With r2SCAN-D4//ωB97X-D3(BJ), we obtain for gas-phase negative ion formation via e⁻ + InI3 → InI2 + I⁻ (remark: not checked against measurements) a thermochemical threshold energy at 0 K of -0.51 eV.
With PBEsol on rescaled r2SCAN geometries, we obtain for a free-standing 1.22 nm thick (11-20) film of Ru (No. 194) (at 300 K, for charge transport in the [1-100] direction in a slab of 9 atomic planes) (remark: not checked against measurements; functionals differ widely on its moments) a ballistic conductance per width (Fermi level shifted by -0.2 eV) of 11.3 G₀/nm, a ballistic conductance per width (Fermi level shifted by -0.1 eV) of 12.7 G₀/nm, a ballistic conductance per width (Fermi level shifted by +0.1 eV) of 12.0 G₀/nm and a ballistic conductance per width (Fermi level shifted by +0.2 eV) of 13.5 G₀/nm.
With optB88-vdW//rev-vdW-DF2, we obtain for the elementary step RhCl2* → RhCl* + Cl* at the Al/Rh-terminated (110) surface of RhAl (remark: the same calculation in rev-vdW-DF2 missed its lab check) an activation barrier from the adsorbed reactant of 0.33 eV.
With LDA, we obtain for Be-doped rock-salt MgO (4 Be replacing Mg in 16 formula units) (lowest arrangement found, stress-free, space group Pmn21, pseudocubic axes a ≤ b ≤ c) (remark: not checked against measurements) a lattice constant a of 4.138 Å, a lattice constant b of 4.138 Å, a lattice constant c of 4.138 Å, a volume per formula unit of 17.71 Å³ and a largest deviation of a cell angle from 90° of 0.5 degrees.
With PBE0-D3(BJ)//ωB97X-D3(BJ), we obtain for gas-phase dissociative attachment (e + Rh(OAc)3 → OAc + Rh(OAc)2⁻) (remark: not checked against measurements) a thermochemical threshold energy at 0 K of 1.35 eV.
With r²SCAN, we obtain for monoclinic Hf0.5Zr0.5O2, space group P21/c, with Ti substituted on 12.5% of the cation sublattice (coherent with the (111) plane of the polar phase at 0% biaxial strain, in its own most stable orientation, one SQS supercell (Hf14Zr14Ti4O64)) (remark: not checked against measurements; the monoclinic phase is strongly distorted) a theoretical band gap (counting any defect levels) of 3.52 eV.
With r²SCAN, we obtain for B on Si's site in 4H-SiC (P63mc) (4H polytype, hexagonal (h) Si site, charge -1) a distance from B to C (the 3 nearest C) of 1.77 Å, a stretching force constant between B and C (the 3 nearest C) of 2.7 eV/Å², a distance from B to C (the 4th nearest C) of 1.78 Å and a stretching force constant between B and C (the 4th nearest C) of 2.2 eV/Å².
Calculations on an O atom (bonded to 4 In; 2.75 Å from the defect) at an O vacancy holding one H (charge +1; as H on metal; the missing O was bonded to 3 In and 1 Ga; nearest metals In at 2.1 Å, Ga at 2.2 Å, In at 2.3 Å, In at 2.7 Å and Zn at 3.0 Å) in amorphous In-Ga-Zn oxide (In:Ga:Zn = 4:1:1) with r²SCAN (remark: such values missed their lab check; a learned potential made the glass) yield a quadrupole coupling C_Q of ¹⁷O of 3.15 MHz and a field-gradient asymmetry η of 0.07.
Calculations on the O vacancy in Mo(110)/m-HfO2(010)/Mo(110) with Δn_O = +5.6 nm⁻² (4-fold Hf-coordinated site in m-HfO2, 9.5 Å from the electrode's outermost plane at interface 2, 9.4×10¹³ cm⁻²) with r²SCAN (remark: one site in one model; not checked against measurements) yield a formation energy at the electrode's Fermi level (against O2 molecules) of 6.78 eV, a scavenging energy to move this site's O into the electrode (negative if favourable) (between the electrode's inner atoms) of 5.93 eV and an energy to move this site's O to the nearer interface (negative if favourable) of 2.80 eV.
Calculations on a free pair of neutral barium and bismuth atoms (lowest-lying state found, classical elastic scattering, repulsive part of the interaction, vs. relative kinetic energy) with scalar-relativistic ωB97M-V (remark: not checked against measurements) yield a momentum-transfer cross section (at 100 eV) of 6.77 Å², a momentum-transfer cross section (at 300 eV) of 4.25 Å², a momentum-transfer cross section (at 1000 eV) of 2.42 Å² and a momentum-transfer cross section (at 3000 eV) of 1.34 Å².
With LAK on r2SCAN geometries, we obtain for an O atom (of a hydroxyl; neighbours Ga at 1.87 Å (which has 4 O), Ga at 1.92 Å (5 O); H at 1.004 Å; 1.0 Å from the defect) at an O vacancy holding two H (charge +2; as one H on metal and a hydroxyl; the missing O was bonded to 2 Ga and 1 Zn; nearest metals Ga at 1.8 Å, Ga at 1.9 Å, Zn at 2.1 Å, Ga at 2.5 Å and Ga at 3.7 Å) in amorphous In-Ga-Zn-O (In:Ga:Zn = 2:1:1) (remark: such values missed their lab check; a learned potential made the glass) a quadrupole coupling C_Q of ¹⁷O of 6.27 MHz and a field-gradient asymmetry η of 0.71.
Calculations on an N atom (in H3N2; bonded to H and N, and to 2 Mo of the surface) of the adsorbed product of the step N2H4 → NHNH2* + H* (N2H4 dissociates at a bond to H) on clean Mo(110) (adsorbate coverage of 0.89 per nm²) with PBEsol ΔSCF on r2SCAN+rVV10 geometries (remark: not checked against measurements; the product may have lower forms) yield a core-level N 1s binding-energy shift (relative to N bonded to 2 H and N in gaseous N2H4, after adding the adsorbate-free surface's work function) of -1.86 eV.
With transition-state theory on optB88-vdW//r2SCAN+rVV10, we obtain for bis(ethylcyclopentadienyl)ruthenium adsorbed on a full inhibitor layer of (dimethylamino)trimethylsilane (bound by SiMe3(NMe2) + H* → SiC3H9* + C2H7N; 2.5 per nm²) on hydroxylated SiO2(101) in the α-cristobalite phase with 4.9 single (Q³) silanol sites per nm² (at a gas pressure of 10 Pa, in a 1.63 nm² simulation cell) (remark: not checked against measurements; with estimated vibrations) a log10 of the equilibrium fractional coverage by the intact molecule, ignoring reactions (250 °C) of -7.2.
With PBE0-D3(BJ)//ωB97X-D3(BJ), we obtain for gaseous SiH2Cl2 (name: dichlorosilane (DCS)) (remark: this method's mean absolute error is over its lab check's limit) an adiabatic electron affinity of 0.41 eV.
With r²SCAN, we obtain for Al-terminated CsCl-type NiAl(100) with one adsorbed Si atom per cell (131 Å² surface cell) (remark: not checked against measurements) a fraction of reflected electrons that keep their in-plane wavevector of 0.78 and a fraction of electrons reflected into another band of 0.03.
Calculations on gaseous W(OMe)2⁻ (quartet, anion of: dimethoxotungsten) with ωB97X-D3(BJ) (remark: the ion is at best metastable) yield a zero-point energy of 2.217 eV.
Calculations on an O atom (bonded to 2 Si at 1.62 Å with an angle of 152°; 3.3 Å from the defect's centre; 1.0 Å into the amorphous SiO2 from the Si/SiO2 interface at the channel's upper face) at a Si dangling bond (backed by three Si) (charge +1; 1.0 Å into the Si from the Si/SiO2 interface at the channel's upper face) in a stack of Al-doped HfO2/SiO2 on Si(001) with r2SCAN ΔSCF on HSE06 geometries (remark: atoms' shifts narrowly missed their lab check; one small model of the interface) yield a core-level O 1s binding-energy shift (relative to the same atom without the defect) of 0.07 eV.
With r2SCAN+rVV10, we obtain for a C atom (bonded to H, 2 C and Mg; C-C 1.42 Å, C-Mg 2.34 Å; one of 5 alike) of intact adsorbed MgCp2 on a-InGaZnO4 with OH coverage of 6.9 nm⁻² (adsorbate coverage of 0.86 per nm²) (remark: one small patch, and a learned potential made the glass; the surface is metastable, as it has a lower form; partly dissociated, with a bond stretched by over 18%; a bond of the surface opens) a bond length C-H of 1.08 Å and a height above the adsorbate-free surface's top heavy atom of 2.4 Å.
Calculations on the reaction SiHI3* → SiHI2* + I* on Si-terminated ZrSi2(021) (axes c < a < b) with rev-vdW-DF2 (remark: not checked against measurements) yield a reaction energy (each species adsorbed separately) of -1.78 eV.
With PBEsol (partly with r2SCAN force constants) + T-matrix and Boltzmann transport, we obtain for Zr replacing In (Zr(In)) in c-In2O3 (+1 charge state on the C2 indium site, excluding phonon scattering by free carriers) (remark: the same calculation in r2SCAN missed its lab check on dopants that give free carriers; the defect's scattering is probably a little low) a threshold defect concentration (lowering the lattice thermal conductivity at 300 K by 10%) of 4.9e+20 cm⁻³.
With CCSD(T)//ωB97X-D3(BJ), we obtain for gaseous IrOF4 (name: tetrafluorooxoiridium) (remark: not checked against measurements) an adiabatic ionization energy of 11.36 eV, a vertical electron affinity of 3.81 eV, an adiabatic electron affinity of 4.53 eV and an anion vertical detachment energy of 5.11 eV.
Calculations on the Zr self-interstitial (Zr(i)) in monoclinic ZrO2 (No. 14) (charge +1, spin 1/2, about C1 symmetry, nucleus: Zr with 7 O at 2.06 to 2.33 Å and 1 Zr at 2.57 Å, 2.57 Å from the atom with the most spin) with HSE06 (remark: hardly checked against measurements for such a metal; much of the isotropic part may be the PAW potential's error; the isotropic part is numerically unsure by about 3 MHz; the orbital term is left out, and may be large; the isotropic part lacks core polarization) yield a principal ⁹¹Zr hyperfine value (smallest in size) of 3.84 MHz, a principal ⁹¹Zr hyperfine value (middle in size) of 8.46 MHz and a principal ⁹¹Zr hyperfine value (largest in size) of 13.2 MHz.
Calculations on the etch step PF3(g) → F (on 1 Ge) + PF2 (on 1 Ge) (PF3 breaking its P-F bond) on bare Ge(100), with buckled dimers (p(2×2)) (1.28 nm² cell) with r2SCAN+rVV10 yield a zero-point correction to the activation barrier (from the adsorbed state) of -0.05 eV, a zero-point correction to the transition-state energy (relative to the separated reactants) of -0.01 eV, a zero-point correction to the adsorption energy before reaction of 0.04 eV and a zero-point correction to the reaction energy (from the separated reactants to the product) of -0.01 eV.
Calculations on an extra Ca atom in organosilicate glass (SiCOH) with one methyl group to three Si (charge 0, mean over cells' lowest sites) with r2SCAN+rVV10 on r2SCAN geometries (remark: not checked against measurements; the glass is a bond-switching model) yield a solution energy (against bulk Ca) of -0.51 eV and a solution energy (against a free Ca atom) of -2.74 eV.
With binary-encounter-Bethe (BEB) theory on Hartree-Fock orbitals with an ωB97M-V threshold, we obtain for gaseous RhBr2 (name: rhodium dibromide) (remark: not checked against measurements; Hartree-Fock's electronic state may differ from DFT's) an electron-impact ionization rate coefficient (Maxwellian electrons, kT = 2 eV) of 3.8e-16 m³/s, an electron-impact ionization rate coefficient (Maxwellian electrons, kT = 3 eV) of 3.2e-15 m³/s, an electron-impact ionization rate coefficient (Maxwellian electrons, kT = 5 eV) of 2e-14 m³/s and an electron-impact ionization rate coefficient (Maxwellian electrons, kT = 10 eV) of 9.6e-14 m³/s.
With HSE06 on r2SCAN geometries, we obtain for a Zn atom (bonded to 6 O; to 5 O without the defect; 2.51 Å from the defect) at interstitial H (charge -1; as a hydroxyl; nearest metals Zn at 2.5 Å, Zn at 2.5 Å, Zn at 2.6 Å, Ga at 2.7 Å and In at 2.8 Å) in amorphous In-Ga-Zn-O (In:Ga:Zn = 1:1:2) (remark: such values missed their lab check; a learned potential made the glass; metals trap two of the electrons, and in HSE06 such forms are almost never as stable as charge +1; includes a lasting rearrangement of the glass) a quadrupole coupling C_Q of ⁶⁷Zn of 19.6 MHz.
Calculations on gaseous Rh(Me-amd)(CO)2 (name: dicarbonyl(N,N'-dimethylacetamidinato)rhodium) with ωB97X-D3(BJ) yield a zero-point energy of 4.066 eV.
Calculations on Si2Cl6 adsorbed on a full inhibitor layer of aniline (bound by aniline → C6H6N* + ½ H2; 2.0 per nm²) on clean W(110) (1.48 nm² supercell) with r2SCAN+rVV10 yield a shortest distance from the molecule's Cl to the surface's W of 2.49 Å, a shortest distance from the molecule's Si to the surface's W of 2.52 Å, a height of the precursor's Si above the undisturbed layer's top heavy atom of 0.0 Å and a net Bader charge of the adsorbed molecule of -1.36 e.
Calculations on SiH2CH2CHCH2* → CH2CHCH2* + SiH2* on Si-terminated PtSi(011) (b < a < c) with RPBE//rev-vdW-DF2 (remark: not checked against measurements) yield a reaction energy (each species adsorbed separately) of 0.19 eV.
With HSE06 on r2SCAN geometries, we obtain for an O atom (bonded to 3 In and 1 Zn; 2.63 Å from the defect) at interstitial H (charge -1; as H on metal; nearest metals In at 1.9 Å, In at 1.9 Å, Ga at 2.8 Å, Ga at 2.9 Å and In at 3.2 Å) in amorphous In-Ga-Zn oxide (In:Ga:Zn = 4:2:3) (remark: such values missed their lab check; a learned potential made the glass; usually not the lowest form at this charge) a quadrupole coupling C_Q of ¹⁷O of -1.72 MHz.
Calculations on a Ga atom (bonded to 5 O; 3.66 Å from the defect) at an O vacancy holding one H (charge -1; as H on metal; the missing O was bonded to 3 Ga and 1 Zn; nearest metals Ga at 2.0 Å, Ga at 2.2 Å, Ga at 2.4 Å, Zn at 2.4 Å and Ga at 3.0 Å) in amorphous In-Ga-Zn-O (In:Ga:Zn = 1:3:2) with r²SCAN (remark: such values missed their lab check; a learned potential made the glass; it may ionize in a larger cell; metals trap two of the electrons, and in HSE06 such forms are almost never as stable as charge +1; includes a lasting rearrangement of the glass) yield a quadrupole coupling C_Q of ⁷¹Ga of -10.1 MHz and a field-gradient asymmetry η of 0.43.
Calculations on the gas-phase reaction Zr(NMe2)4(C2H4) → Zr(NMe2)4 + C2H4 with CCSD(T)//PBE0-D3(BJ) (remark: not checked against measurements; a ligand is only loosely held) yield a bond dissociation enthalpy at 298 K of 13.0 kJ/mol.